Simulation summary

- WCl5 adsorbed on bare hexagonal La2O3(0001), coverage 0.83 per nm², intact: r²SCAN+rVV10 shortest bond from adsorbate Cl to surface La 3.13 Å, shortest bond from adsorbate W to surface O 1.82 Å, largest change in W-Cl bond length on adsorption 0.231 Å